Compound	Space group	System	Method	Remark	Result
SrAu2ZnSn	I-4m2	(100) surface, 11.0 Å film	HISS	-	calculated band-gap energy 0.00 eV
tetragonal La4SbTe7	P-4m2	iodine on the tellurium site (I_Te) (site 2 of 5), 1 out of 14	r2SCAN+SOC	-	density of states N(E) averaged over approximately EF ± 0.4 eV 0.195 states/eV per atom
Pd3CuZn	Cmcm	neutral Zn vacancy, 30-atom cell, from the pure elements	PBEsol	-	formation energy E_f 2.66 eV
hexagonal niobium sulfide (Nb3S4)	P6_3/m	-	rMS-RPBEl	doubtful: it includes the strain energy of another functional's geometry	E_f -1.06 eV/atom
Ca2Cu8Al15Pb	C2	-	PBEsol	-	density of states N(E) averaged over approximately EF ± 0.4 eV 0.259 states/eV per atom
trigonal intermetallic AuCu2InSn4(10-10) surface	P-3m1	thickness t = 11.3 Å	r2SCAN	-	density of states N(E) averaged over approximately EF ± 0.2 eV 0.334 states/eV per atom
monoclinic Nb2S5Se3W2	Pm	phosphorus on the selenium site (P_Se) (site 1 of 3), 1 out of 6	rev-vdW-DF2	-	density of states N(E) averaged over approximately EF ± 0.4 eV 0.531 states/eV per atom
Nb4CrN5	I4/m	-	r2SCAN+rVV10	-	density of states N(E) averaged over approximately EF ± 0.2 eV 0.367 states/eV per atom; spin polarization near the Fermi level 20.82 %; maximum local spin moment 2.527 μ_B
hexagonal intermetallic CaAu3Zn3(11-20) surface	P6_3/m	thickness t = 8.3 Å	HSEsol	doubtful: it includes the strain energy of another functional's geometry	surface energy per unit area 1.04 J/m^2
CsCdZn3As3	Pmm2	neutral As vacancy (next to 2 Cd and 6 Zn), 32-atom cell, from the pure elements	r2SCAN+SOC	doubtful: it includes the strain energy of another functional's geometry	formation energy E_f 1.43 eV
trigonal Cd2SSe3Zn2	P3m1	neutral interstitial hydrogen (H_i), pure-element reservoirs, 32-atom supercell	PET-OMat-S (machine-learned potential)	-	formation energy E_f 1.44 eV
tetragonal lanthanum platinum hafnium germanide (La2Pt3HfGe4)	P-4m2	-	r2SCAN+SOC	-	density of states N(E) averaged over approximately EF ± 0.4 eV 0.350 states/eV per atom
trigonal intermetallic CoAg(11-20) surface	P3m1	thickness t = 4.0 Å	r2SCAN	-	surface energy per unit area 1.39 J/m^2
tetragonal magnesium cadmium zinc telluride (Mg2Cd2ZnTe5)	I-4m2	neutral tellurium-site vacancy (V_Te) (next to 4 Cd), pure-element reservoirs, 50-atom supercell	HSE06	doubtful: it includes the strain energy of another functional's geometry	formation energy E_f 2.87 eV
BrHIY	-	neutral bromine-site vacancy (V_Br) in a sheet, 36-atom simulation cell	LDA	doubtful	electron affinity 3.71 eV
orthorhombic intermetallic BaIr	Pnma	-	LAK	-	calculated band-gap energy 0.00 eV